Simulation summary

crystal, symmetry, functional, remark, result
Mg3ZnSe2S2, P4/mmm, DFT (PBEsol), doubtful: the cell and its end members may not have kept one structure, energy of mixing from Mg3ZnS4 and Mg3ZnSe4 in the Pm-3m structure 13.71 meV/atom
Ti₃CrMo₂N₆, No. 174, PET-OMat-S (machine-learned potential), -, volume 10 Å³/atom